Simulation summary

At the rev-vdW-DF2 level, Ta((CH3)3CN)(N(CH3)2)3(NH) adsorbed on N-terminated ε-TaN(10-11) shows a d(Ta_ads–N_surf), shortest of 2.34 angstrom, a shortest Ta-Ta bond length at the adsorbate/surface interface of 3.06 angstrom, a d(N_ads–Ta_surf), shortest of 2.12 angstrom, an adsorbate C–C bond length of 1.54 angstrom, a length of the longest Ta-N bond within the adsorbed species of 2.26 angstrom and a length of the longest C-N bond within the adsorbed species of 1.48 angstrom.